According to PBEsol, V(Ta)^{0} in titanium tantalum niobium nitride (TiTaNbN3) in #25 (cell size N_atoms = 24) has an average outward displacement of the defect's nearest neighbors of 0.107 Å and a maximum host-atom displacement of 0.138 Å.

At the HSE06@PBE level, the (010) surface plane of gallium aluminum arsenide (Ga2AlAs3) in #44 (thickness t = 12.1 Å) shows an electron affinity χ of 3.97 eV.

According to PBEsol, the (100) surface of TiIrO4 in Cmmm (12.8 Å film) has a D(E) averaged from about 0.2 eV below to about 0.2 eV above E_F of 0.470 states/eV per atom.

According to PBE, TiHfCN in #160 (remark: doubtful) has a D(E) averaged from about 0.4 eV below to about 0.4 eV above E_F of 0.233 states/eV per atom.

According to PBEsol, the ordered In0.5Ga0.5Sb (11-20) surface in #156 (thickness t = 4.5 Å) has an electron affinity χ of 3.82 eV.

According to r2SCAN, V(Rb)^{0} in CsRbClI in #99 (cell size N_atoms = 32) has a net magnetic moment of the simulation cell (spin only) of 0.998 Bohr magnetons and a maximum local spin moment of 0.116 Bohr magnetons.

According to r2SCAN+rVV10, a sheet of MnBi2Te4 in R-3m (1 layer) has a net magnetic moment μ of 0.71 Bohr magnetons per atom.

At the HSE06 level, the α-Sr2VO4 (001) surface in #139 (thickness t = 18.8 Å) shows a maximum local spin moment of 0.803 Bohr magnetons.

According to PBEsol, Hf(Sc) in C14 ScOs2 (1 in every 12 substituted) has a D(E) averaged from about 0.4 eV below to about 0.4 eV above E_F of 0.897 states/eV per atom.

Experimentally, ZnS (phase not stated) has an ionisation energy of 7.5 eV. At the revPBE+D3 level, the 6H-ZnS (10-10) surface in #186 (thickness t = 4.3 Å) shows an E_vac − E_VBM of 4.49 eV.

At the GFN1-xTB (tight binding) level, Si2GeC in #156 shows a cell volume per atom of 16.6 A^3/atom.

At the HSE06@PBE level, a film with its surfaces parallel to the (110) planes of indium antimonide (InSb) (around 12 Å in thickness) shows an E_vac − E_VBM of 4.80 eV.

According to PBE, the ordered W0.5Mo0.5Si2 (100) surface in #12 (thickness t = 3.9 Å) has a surface formation energy of 2.34 J/m².

At the HSE06@PBE level, ordered Ga0.5Al0.5As in #8 (-0.8% (100) biaxial strain ({0001} of the parent hexagonal lattice)) shows a calculated largest eigenvalue gap in the neighborhood of the Fermi level of 1.738 eV and a calculated HOMO-LUMO energy gap ΔE_HL of 1.738 eV.

According to PBE, Pt(Pd)^{0} in PtPdGeSi in #26 (cell size N_atoms = 32) has a D(E) averaged from about 0.4 eV below to about 0.4 eV above E_F of 0.279 states/eV per atom.

According to PBE, V(Si)^{0} in C11b WSi2 (27-atom simulation cell, W-rich chemical potentials) (remark: doubtful: it includes the strain energy of another functional's geometry) has a ΔE_f of 1.93 eV.

At the PBEsol level, the D022 TiAl3 (100) surface (thickness t = 3.8 Å) shows a surface formation energy of 1.94 J/m².

According to PBEsol, the PtNiGeSi (110) surface in #99 (thickness t = 9.4 Å) has a work function φ of 4.79 eV.

At the LDA level, the (010) surface plane of lanthanum cadmium silicide (La2CdSi) in #38 (thickness t = 4.5 Å) shows a D(E) averaged from about 0.2 eV below to about 0.2 eV above E_F of 1.170 states/eV per atom.

At the PET-OMat-S (machine-learned potential) level, monoclinic CoSb2 in #14 shows a cell volume per atom of 20.4 A^3/atom.

According to HSE06, the (11-20) surface of CsRbSnF6 in P3m1 (9.3 Å film) has a calculated VBM–CBM gap of 7.34 eV.

According to r2SCAN, the NaO3Br (001) surface in #198 (thickness t = 6.7 Å) has a surface formation energy of 0.23 J/m².

According to HSE06, a free-standing 2D crystal of ordered MgBr0.5Cl1.5 in #12 (number of layers: 2) has an E_vac − E_VBM of 8.74 eV.

According to RPBE, magnesium zinc oxide (Mg2ZnO3) in #11 has a cell volume per atom of 10.1 A^3/atom.

According to PBE0@PBE, a free-standing 2D crystal of tungsten telluride (WTe2) in #160 (number of layers: 4) (remark: doubtful) has an electron affinity χ of 3.25 eV.

At the r2SCAN level, the B1 CaSe (001) surface (thickness t = 8.8 Å) shows a surface formation energy of 0.45 J/m².

At the HSE06@PBE level, BiSbSTe2 in #160 shows a calculated VBM–CBM gap of 0.20 eV.

According to PBEsol, the (001) surface of CrB-type VB in Cmcm (5.9 Å film) has a D(E) averaged from about 0.2 eV below to about 0.2 eV above E_F of 0.504 states/eV per atom.

According to LDA, the (100) surface plane of hafnium zirconium carbide (HfZrC) in #31 (thickness t = 8.3 Å) has a work function φ of 3.38 eV.

According to r2SCAN, Ag(Au) in lithium gold germanide (Li2AuGe) in #216 (1 in every 8 substituted) has a D(E) averaged from about 0.4 eV below to about 0.4 eV above E_F of 0.240 states/eV per atom.

At the RPBE level, the K2GeF6 (10-10) surface in #164 (thickness t = 4.9 Å) (remark: doubtful: it includes the strain energy of another functional's geometry) shows a surface formation energy of 0.22 J/m².

According to PBE, the 2H-LiNbS2 (11-20) surface (thickness t = 6.7 Å) has an electron affinity χ of 3.92 eV.